Simulation summary

| Crystal | Case | Method | Remark | s-orbital spin population in the atom's PAW sphere [electrons] |
|---|---|---|---|---|
| amorphous InGaZnO4 | H atom (neighbours Ga at 1.68 Å (which has 4 O), In at 2.05 Å (5 O); nearest O at 2.49 and 2.50 Å) at an O vacancy holding two H (charge +1; as two H on metals; the missing O was bonded to 2 In, 1 Ga and 1 Zn; nearest metals Ga at 2.1 Å, In at 2.2 Å, Zn at 2.3 Å, In at 2.5 Å and Zn at 3.2 Å) | LAK on r²SCAN geometries | a learned potential made the glass; the structure isn't a minimum in HSE06; this form is never the stable one in HSE06 | 0.001 |